DFT results

According to PBEsol at r2SCAN's lattice, an interstitial N atom neighboring N at the C position (N_{i}–N_{C}) in 4H-SiC (polytype 4H, total charge Q = 0, local symmetry Cs) has a N–N bond length at the defect of 1.400 angstrom. According to rev-vdW-DF2, the elementary step CHNH* → CNH* + H* on the Si-terminated (210) surface of TiSi (cell with b < c < a) has a r(C···H) of the scissile bond in the transition structure of 1.52 angstrom, a transition-state imaginary-mode wavenumber with immobile slab atoms, sign dropped of 874 cm-1, a net charge on the adsorbate at the saddle point (Bader partitioning) of -1.08 e and a ΔZPE‡ (forward) of -0.20 eV. According to rev-vdW-DF2//r2SCAN+rVV10, the reaction aniline → NHPh* + H* (by N-H scission) on a-Al2O3 with 7.2 F/nm² (lateral cell area: 1.11 nm²) (remark: r2SCAN+rVV10 missed its lab check on barriers; includes a rearrangement of the surface; one patch of a glass that a learned potential made; the slab has a lower form) has a transition-state energy relative to the adsorbed state of 1.79 eV. At the HISS level, a regular O atom near the interface of amorphous Al2O3 on β-Ga2O3(-201) (3.1 Å into the amorphous Al2O3 from interface 1, total charge +1, reaction: O-H → H on another O, sought towards the channel's middle) (remark: one path at one site in one model; not checked against measurements) shows an activation energy of the forward reaction of 0.23 eV, a reverse energy barrier of 0.23 eV and a total-energy change from initial to final state of -0.01 eV. At the r2SCAN+rVV10//rev-vdW-DF2 level, the decomposition of chemisorbed or physisorbed CH3CHCHC to surface-bound CH2CHCHC and H on N/Ti-terminated TiN(100) (remark: not checked against measurements) shows an energy of reaction with all species adsorbed separately of 0.62 eV. According to r²SCAN, Sb at the Si position (Sb_{Si}) in beta-Si3N4 (in the q = -1 charge state) (remark: such values missed their lab check) has an initial-state N 1s core-level binding-energy shift relative to the perfect crystal (single atom 1.8 Å from the defect center, lower value of the 2 inequivalent sites at that distance) of -0.82 eV, a mean N 1s BE shift vs. defect-free bulk in the initial-state approximation (2 atoms 1.8 Å from the defect centre, higher-valued of 2 groups at this distance) of -0.70 eV, an initial-state ΔBE(N 1s) vs. defect-free crystal (single atom at r = 2.6 Å from defect center) of -2.89 eV, an initial-state ΔBE(N 1s) vs. defect-free crystal (single atom at r = 2.9 Å from defect center) of 0.04 eV, an initial-state Si 2p core-level binding energy shift relative to the pristine crystal, averaged over 2 atoms at 2.9 Å from the defect center (lower value of 2 inequivalent site types at that distance) of -0.58 eV and a mean Si 2p BE shift vs. defect-free bulk in the initial-state approximation (2 atoms 2.9 Å from the defect centre, higher-valued of 2 groups at this distance) of -0.44 eV. According to r²SCAN, filled skutterudite BaRu4Sb12 (structure optimized with r2SCAN) has an average Fermi velocity of 3.14 ×10⁵ m/s. At the RPBE level, Ir in Fm-3m (in shear on (111) along [1-10], other stresses relaxed) shows a Cauchy shear stress at 1.4% shear strain of 2.65 GPa, a Cauchy shear stress at 3.5% shear strain of 6.61 GPa, a Cauchy shear stress at 7% shear strain of 12.7 GPa and a Cauchy shear stress at 10.5% shear strain of 17.5 GPa.